Computed values

r²SCAN+rVV10 run on hydroxylated m-ZrO2(-111) at a bridging OH coverage of 4.5 nm⁻², C atom (bonded to O and Ru; one of 2 alike) of intact adsorbed RuCpEt(CO)2, adsorbed at a surface density of 0.75 × 10¹⁴ per cm² finished: carbon–oxygen bond length = 1.16 Å, carbon–ruthenium bond length = 1.84 Å, z coordinate relative to the highest non-hydrogen atom of the slab without adsorbate = 1.6 Å
r²SCAN+rVV10 run on bare Ta(110) surface, C atom (in C5MoO5; bonded to O and Mo; one of 2 alike) of the adsorbed product of the step Mo(CO)6 → Mo(CO)5* + CO*, adsorbed at a surface density of 0.81 × 10¹⁴ per cm² (remark: the product may have lower forms) finished: carbon–oxygen bond length = 1.15 Å, carbon–molybdenum bond length = 1.99 Å, z coordinate relative to the highest non-hydrogen atom of the slab without adsorbate = 3.6 Å
r²SCAN+rVV10 run on In2O3(111) (bixbyite, fluorinated, bridging F at 3.4 nm⁻²), C atom (in C5H7O2; bonded to O and 2 C; one of 2 alike) of reacted acetylacetone (enol) (split into C5H7O2 (on In) and H (on O)), adsorbed at a surface density of 0.56 × 10¹⁴ per cm² (remark: other products may be lower) finished: carbon–oxygen bond length = 1.28 Å, length of the shortest carbon–carbon bond = 1.40 Å, longest C–C bond length = 1.50 Å, z coordinate relative to the highest non-hydrogen atom of the slab without adsorbate = 1.3 Å
r²SCAN+rVV10 run on wurtzite ZnO(10-10) fluorinated to 11.9 F/nm², C atom (bonded to O and 2 C; one of 2 alike) of intact adsorbed hexafluoroacetylacetone (enol), adsorbed at a surface density of 0.75 × 10¹⁴ per cm² (remark: the surface is metastable, as it has a lower form; at best metastable, as a reacted form is lower; a bond of the surface opens) finished: carbon–oxygen bond length = 1.26 Å, length of the shortest carbon–carbon bond = 1.40 Å, longest C–C bond length = 1.54 Å, z coordinate relative to the highest non-hydrogen atom of the slab without adsorbate = 1.8 Å